r²SCAN gives BeAl2Te4 (I-4) a K0 of 39 GPa.
r²SCAN+rVV10 gives BeLi2I4 (I-42m) a K0 of 14 GPa.